Formula	Symmetry	Case	Method	Remark	Result
OH-functionalized amorphous SiO₂ (4.1 groups/nm²)	-	reaction O-H* + O-Pd(hfac)* → (O)2Pd* + Hhfac (later ligand exchange; following O-H* + Pd(hfac)2 → O-Pd(hfac)* + Hhfac; the grafted Pd is bonded to one O and one OH of the surface), lateral cell size 1.45 nm²	r2SCAN+rVV10	one patch of a glass that a learned potential made	TS bond length of the new H-O bond 1.06 Å; TS bond length of the new Pd-O bond 2.00 Å; saddle-point distance R(O···H) of the bond broken in the reaction 1.56 Å; transition-state Pd-O bond length, shorter of the two bonds broken 2.01 Å; interatomic Pd-O distance at the TS for the longer of two bonds that break 2.02 Å; lower bound on the imaginary barrier frequency ω‡ 442 cm-1
4H-silicon carbide	-	chlorine-on-carbon substitution next to a vanadium-on-silicon substitution, 4H polytype, charge -1, spin 3/2, on the hexagonal site of C and the hexagonal site of Si, about Cs symmetry, nucleus: V with 3 C at 1.99 to 2.00 Å and 1 Cl at 2.34 Å, part of the defect and with the most spin	r2SCAN on HSE06 geometries	-	spin-up minus spin-down electron count in the atom's Voronoi cell 2.262 electrons
C	Fd-3m	interstitial H at the Lomer edge dislocation, Burgers vector 1/2⟨110⟩, line along ⟨110⟩, glide plane (001), core structure: 5/7 ring, one defect per 10.1 Å of line	r²SCAN	this method missed its lab check in Si; the crystal between the cell's cores is strongly sheared	defect–dislocation binding energy for q = 0, positive for attraction 3.95 eV; defect–dislocation binding energy for q = +1, positive for attraction 3.22 eV; defect–dislocation binding energy for q = -1, positive for attraction 4.84 eV
intermediate complex in the ligand exchange Ti(CH₃)Cl₃ + Zn(C₂H₅)₂ → Ti(C₂H₅)Cl₃ + Zn(C₂H₅)(CH₃) in the gas phase	-	singlet, whose only reacting bonds are the old Ti-C and the new Ti-C, off the path	r2SCAN-D4//ωB97X-D3(BJ)	not checked against measurements	ΔH_298 with respect to the isolated reactants -38.4 kJ mol⁻¹